First-principles data

We ran r²SCAN on Hf4Al3 [Cmmm] and found that its average DOS within approximately ±0.4 eV of the Fermi level is 0.439 states/eV per atom.
We ran LDA on Ni7Sn8 [P2/m] and found that its average DOS within approximately ±0.4 eV of the Fermi level is 0.440 states/eV per atom.
We ran r2SCAN+SOC on VMo4Si3 [I4/mcm] and found that its average DOS within approximately ±0.4 eV of the Fermi level is 0.593 states/eV per atom.
We ran BLYP on ZrMoAl6 [P4/mmm] and found that its average DOS within approximately ±0.4 eV of the Fermi level is 0.393 states/eV per atom.